Calculated properties

r2SCAN+rVV10 predicts that vacancy-compensated B-doped Hf0.5Zr0.5O2 (monoclinic, P21/c) with 6.25% B on cation sites and 1.56% vacancies on O sites (zero external stress, random alloy modelled by one Hf15Zr15B2O63 SQS) (remark: not checked against measurements) has an isotropic aggregate bulk modulus, (KV + KR)/2 of 205 GPa and a G_VRH of 90 GPa.

rev-vdW-DF2//r2SCAN+rVV10 gives the reaction I* + H* → HI(g) (recombinative desorption) at the two atoms of one dimer (Si-I and Si-H) on otherwise clean Si(001)-(2×1) surface (in-plane supercell area 2.36 nm²) (remark: not checked against measurements) an overall reaction energy, products separated of 2.77 eV.

optB88-vdW//r2SCAN+rVV10 gives the reaction [C4H12NSi]* + Mo(PhEt)2 → [C4H12NSi]Mo(PhEt)* + PhEt (Mo(PhEt)2 = bis(ethylbenzene)molybdenum) at a full inhibitor layer of bis(dimethylamino)dimethylsilane (bound by SiMe2(NMe2)2 + H* → SiC4H12N* + C2H7N; 1.8 per nm²), less one molecule per cell, on a-Al2O3 with a surface OH coverage of 7.2 per nm² (in-plane cell area 1.11 nm²) (remark: not checked against measurements; crowded by its periodic images; from a constrained structure, not a true saddle; one patch of a glass that a learned potential made; the slab has a lower form) a surface reaction barrier starting from the adsorbed state of 3.06 eV.

ωB97X-D3(BJ) predicts that gaseous GeOBr2⁺ (doublet, cation of: dibromooxogermanium) has a harm. freq. (mode 1/6, ascending) of 98 cm^-1, a harm. freq. (mode 2/6, ascending) of 150 cm^-1, a harm. freq. (mode 3/6, ascending) of 150 cm^-1, a harm. freq. (mode 4/6, ascending) of 314 cm^-1, a harm. freq. (mode 5/6, ascending) of 440 cm^-1 and a harm. freq. (mode 6/6, ascending) of 784 cm^-1.

PBE0-D4//rev-vdW-DF2 predicts that solid HgBr2 (molecular crystal, space group Cmc21, 2 formula units per primitive cell) (remark: the same calculation in rev-vdW-DF2 missed its lab check on differences between like compounds) has a sublimation energy at 0 K without ZPE of 87.4 kJ/mol, a ΔH_sub(298 K) of 83.8 kJ/mol and a D4 term of the sublimation energy excluding zero-point and thermal effects of 66.7 kJ/mol.

r2SCAN+rVV10 predicts that the reaction MoO2Cl2 → MoO2Cl* + Cl* at a full inhibitor layer of thiophene (bound by thiophene → C4H3S* + ½ H2; 3.9 per nm²), less one molecule per cell, on clean (100) surface of TiN (in-plane cell area 1.78 nm²) (remark: not checked against measurements; the inhibitors move aside, over an unknown barrier) has a surface reaction barrier starting from the adsorbed state of 0.80 eV.

HSE06 on r2SCAN geometries predicts that an extra zinc atom in amorphous SiO2 with an OH content of one group per six Si atoms (charge state +2, EF at midgap, averaged over the lowest-energy site of each cell) (remark: not checked against measurements; the glass is a bond-switching model) has a solution energy relative to a free Zn atom of 0.21 eV.

rev-vdW-DF2 gives CH3NCH adsorbed on Al-terminated Al3Ti(110) a ΔΦ upon adsorption (1 adsorbate per 1.4 nm²) of -0.31 eV and a highest harmonic wavenumber of the adsorbate of 2997 cm^-1.